optB88-vdW//r2SCAN+rVV10 run on Mo(110) + (2×1)-O(3-fold hollow) at θ = 1/2, bis(cyclopentadienyl)ruthenium adsorbed, surface cell area 1.12 nm² (remark: not checked against measurements) finished: molecular E_ads, negative for exothermic adsorption = -0.81 eV
r2SCAN+rVV10 run on clean ruthenium (0001) surface, reaction RuO4 → RuO3* + O* at a full inhibitor layer of (dimethylamino)dimethyl(octyl)silane (bound by SiMe2(nOct)(NMe2) → SiC12H28N* + ½ H2; 1.9 per nm²), surface cell area 1.57 nm² (remark: not checked against measurements) finished: reaction energy with the products still adsorbed, referenced to the separated reactants = -5.48 eV
transition-state theory on ωB97M-V//r2SCAN+rVV10 run on non-crystalline SiO₂ with 4.1 surface OH groups per square nanometer, reaction O-H* + Y(MeCp)3 → O-Y(MeCp)2* + MeCpH (Y(MeCp)3 = tris(methylcyclopentadienyl)yttrium) at a full inhibitor layer of (dimethylamino)trimethylsilane (bound by SiMe3(NMe2) + H* → SiC3H9* + C2H7N; 2.8 per nm²), less one molecule per cell,, 1.45 nm² surface unit cell, gas-phase pressure of 10 Pa (remark: not checked against measurements; one patch of a glass that a learned potential made; the slab has a lower form; with estimated vibrations) finished: base-10 logarithm of the per-site net rate in s⁻¹ at 150 °C, assuming no competing reactions = -1.2, base-10 logarithm of the per-site net rate in s⁻¹ at 250 °C, assuming no competing reactions = -1.6, base-10 logarithm of the per-site net rate in s⁻¹ at 350 °C, assuming no competing reactions = -1.8
transition-state theory on HSE06-D3(BJ)//r2SCAN+rVV10 run on non-crystalline HfO₂ with an areal fluorine density of 6.7 atoms nm⁻², reaction F* + Hf(NMe2)4 → NMe2* + HfF(NMe2)3 (Hf(NMe2)4 = tetrakis(dimethylamido)hafnium), 1.19 nm² surface unit cell, gas-phase pressure of 10 Pa (remark: r2SCAN+rVV10 missed its lab check on sticking probabilities; crowded by its periodic images; one patch of a glass that a learned potential made; the slab has a lower form) finished: Arrhenius parameter Ea for the rate constant from the adsorbed state at 250 °C = 0.70 eV, log10(k/s⁻¹) from the adsorbed state at 250 °C = 5.7, log10 kr (reverse reaction, kr in s⁻¹) at 250 °C = 9.4, log₁₀ of the forward reaction rate per surface site (s⁻¹) at 250 °C, back reaction ignored = 4.1